Within HSE06 hybrid DFT, an aluminum-site vacancy adjacent to aluminum-site zirconium in wurtzite AlN (P63mc) (charge +1, spin 3/2, about Cs symmetry, nucleus: Al with 4 N at 1.87 to 1.88 Å, 1.88 Å from the atom with the most spin, mean of 2 alike) (remark: the ground state is unsure; the isotropic part lacks core polarization) is found to have a ²⁷Al Fermi contact coupling A_iso of -9.72 MHz and a ²⁷Al dipolar hyperfine coupling b (A∥ = a_iso + 2b) of 0.36 MHz.
Aluminum-site zinc adjacent to oxygen-site chlorine in corundum (Al2O3) (charge +1, spin 1/2, about C1 symmetry, nucleus: Al with 6 O at 1.85 to 1.96 Å, 1.96 Å from the atom with the most spin) was studied in PBEsol on HSE06 geometries (remark: the isotropic part lacks core polarization), where its ²⁷Al Fermi contact coupling A_iso equals -12.5 MHz and its ²⁷Al dipolar hyperfine coupling b (A∥ = a_iso + 2b) equals 0.68 MHz.